Calculated properties

According to DFT-r2SCAN, Mo3Ru5 (P-6m2) has an electrical resistivity at 300 K of 22.6 μΩ cm.

According to AM05, tetragonal Ti₄C₅ (I4/m) has a calculated energy gap of 0.00 eV.

According to AM05, tetragonal CsNa₂CuO₂ (I4/mmm) has a calculated energy gap of 1.80 eV.

According to DFT-PBEsol, monoclinic K₅CuO₄ (C2/m) (remark: without LO-TO splitting) has a highest Γ-point phonon frequency of 485 cm-1.

According to SG4, tetragonal CsCd₄P₂As (P4/mmm) has a formation energy per atom of -0.16 eV/atom.

According to DFT-r2SCAN, monoclinic NiAu₂Ag (Cm) (remark: doubtful) has a mixing enthalpy with respect to Pmm2 Au₃Ag and Pmm2 Ni₃Ag of 64.60 meV atom⁻¹.

At the optB88-vdW level, orthorhombic Sc₂Cu₂Zn (Immm) shows a calculated energy gap of 0.00 eV.

At the DFT-PBEsol level, tetragonal Ti₃Pt₄ (I4/mmm) shows a calculated energy gap of 0.00 eV.

At the PET-OMat-S (machine-learned potential) level, TaNi6Zn (P-6m2) shows a formation energy per atom of -0.23 eV/atom.

According to DFT-r2SCAN, tetragonal Ir₄Pt (I4/m) has a V/N of 14.4 Å3/atom.

At the DFT-r2SCAN level, cubic Pd₃In (Pm3̄m) (uniaxial strain ∥ [001]: +1%) shows a DOS within ~0.2 eV of EF of 0.729 states/eV per atom, a mean Fermi velocity ⟨vF⟩ of 3.864 10⁵ m/s, a strain energy of 0.202 meV atom⁻¹ and a uniaxial stress σ (positive in tension) of 0.499 GPa.

According to optPBE-vdW, tetragonal Mg₃RhCd₂ (P4/mmm) has a DOS within ~0.2 eV of EF of 0.343 states/eV per atom.